compound; space group; case; experimental value; method; remark; result
TaNbN₂; Imm2, No. 44; (100) surface, thickness t = 5.9 Å; -; PET-MAD-S 1.6 (machine-learned potential); -; γ_surf 3.33 J m-2
CuCrS₂; R3m, No. 160; (112̄0) surface, thickness t = 5.2 Å; -; PBEsol; -; work function 4.99 eV
Nb₂W₂MoS₁₀; Cm, No. 8; nanosheet, 2-layer stack; -; r²SCAN+D3(BJ); -; work function 6.03 eV
GeSi₂C₂Sn; P3m1, No. 156; -; -; MACE-MPA-0 (machine-learned potential); -; minimum optical phonon frequency ω_min at the Γ point (imaginary modes negative) 70.00 1/cm
CaCoAuAl₉; P6̄m2, No. 187; -; -; PBEsol; -; "cell parameter a 8.041 Å; cell length c 3.878 Å"
Tl; P6₃/mmc, No. 194; ε_biaxial = -1%, strain plane (0001); unstrained Tl (hex, P63/mmc): a = 3.46 Å; PBE; -; "cell parameter a 3.581 Å; cell length c 5.593 Å"
Cd6S5Se; P3m1; Ag substituting for Cd (site 3 of 6), 16.7% Ag; -; PBE0; doubtful; "M_tot per cell 0.254 Bohr magnetons; maximum local spin moment 0.102 Bohr magnetons"
Pb₃SiGe₂Cl₁₈; R32, No. 155; -; -; LDA; -; direction-averaged hole mass mh (harmonic mean) 2.985 mₑ